At the HISS level, Hf_Al defect near the interface between amorphous HfO$_{2}$ and the amorphous Al$_{2}$O$_{3}$ beneath it (0.4 Å into the amorphous Al2O3 from interface 1, at a site bonded to 5 O, Fermi level at the VBM of amorphous HfO2, against hcp Hf and fcc Al) (remark: one site in one model; not converged with the cell's size; a hybrid's energy for a metal is a doubtful reference; not checked against measurements) shows an E^f (q = +1) of -3.82 eV, an E^f (q = 0) of 1.22 eV and an E^f (q = -1) of 6.37 eV.
At the HSE06 hybrid DFT level, Ca on Hf's site next to S on O's site in monoclinic HfO2 (space group P21/c) (charge -1, spin 1/2, on the O site with 3 Hf at a mean 2.08 Å, about C1 symmetry, nucleus: S with 2 O at 2.35 to 2.57 Å, 3 Hf at 2.43 to 2.75 Å and 1 Ca at 2.90 Å, part of the defect and with the most spin) (remark: this charge is never the stable one; the isotropic part lacks core polarization) shows an isotropic hyperfine parameter a for ³³S of 27.6 MHz and a dipolar part T of the ³³S hyperfine tensor (A∥ = A$_{iso}$ + 2T) of 62.9 MHz.
According to RPBE//r2SCAN+rVV10, bixbyite Y$_{2}$O$_{3}$(111), initially bare, in which S has replaced 4.6 O nm⁻² (cell area 1.94 nm²) (remark: a rebuilt layer, which a real surface needn't reach) has a shift of the vacuum level from the unmodified surface, relative to the potential deep in the slab of 1.86 eV.
At the r2SCAN-D4/SMD//B3LYP-D4 with no outer waters level, the binding of CH$_{2}$N$_{5}$⁻ to [Cd(CH$_{2}$N$_{5}$)(H$_{2}$O)$_{5}$]⁺ in water to form [Cd(CH$_{2}$N$_{5}$)$_{2}$(H$_{2}$O)$_{4}$] and H$_{2}$O (ligand, in any protonation state: 5-aminotetrazolate) (remark: the same calculation in ωB97M-V/SMD missed its lab check; the method's mean absolute error on like measurements is 10.1 log units) shows a lg K for complex formation at 25 °C of 5.2.
According to r2SCAN on r2SCAN+rVV10 geometries, a C atom (bonded to 2 C and N) of intact adsorbed aniline on (001)-oriented anatase TiO$_{2}$ after surface hydroxylation (4.7 × 10¹⁴ terminal OH groups/cm²) (surface concentration Γ = 0.78 nm⁻²) (remark: the real surface's full reconstruction is left out) has an atoms-in-molecules (AIM) charge on C in the ground state of 0.23 e, a final-state partial charge on C from Bader analysis, including the charge of the core hole of -0.88 e and an extra electrons in the adsorbate's Bader volumes with the core hole relative to the ground state (overestimate of charge transfer) of 0.13.
According to r2SCAN+rVV10, the etch step (*O)3Si(OH) + HF(g) + H2O(g) → (*O)3SiF + H2O(g) + H2O(g) (HF replacing OH, with H2O as the proton's relay) on amorphous SiO$_{2}$ surface with OSiMe3 and OH coverages of 2.1 and 2.1 nm⁻², respectively (reaction site: Si, initial bonds to O: 1.60, 1.61, 1.62 and 1.65 Å, bond broken: 1.62 Å, cell area: 1.45 nm²) (remark: one patch of a glass that a learned potential made; one site of one small amorphous model) has a change in outward dipole moment per cell after the reaction step and removal of any gaseous product, relative to the surface before the step of 0.16 e Å.
At the PBEsol ΔSCF on r2SCAN+rVV10 geometries level, a Cl atom (bonded to Zr of the surface) of intact adsorbed Si2Cl6 on hydroxylated monoclinic ZrO2(-111), with 4.5 bridging OH per nm² (coverage 0.75 per nm²) (remark: not checked against measurements; partly dissociated, with a bond stretched by over 18%; a bond of the surface opens) shows a ΔBE(Cl 2p3/2) vs. Cl bonded to Si in Si$_{2}$Cl$_{6}$(g) of -3.25 eV.
At the r2SCAN+rVV10//rev-vdW-DF2 level, the reaction Zn(C2H5)2* → Zn(C2H5)* + C2H5* on Ru(0001) precovered with 3.1 Me-amd per nm² (1.59 nm² cell, Me-amd: N,N'-dimethylacetamidinate) (remark: the same calculation in rev-vdW-DF2 missed its lab check on clean surfaces' barriers; the top lies below the separated reactants or products) shows a transition-state energy relative to the adsorbed reactant of -0.01 eV.